Calculated properties

When rhombohedral MgZn₄Se₃Te₂ in R3m is calculated with DFT (PBEsol), the formation energy is -0.60 eV per atom. We ran vdW-DF-cx on tetragonal W₂IrCo in I4/mmm and found that its volume is 13.9 Å³ per atom.